We ran PBEsol on Al2CuTi (#1) and found that its DOS within ~0.4 eV of EF is 0.641 states/eV per atom.

We ran PBEsol on the neutral Pd(Zn) defect (4-fold site) in Ga4Zn3PdBa2 (#115) (30-atom cell) and found that its DOS within ~0.4 eV of EF is 0.501 states/eV per atom.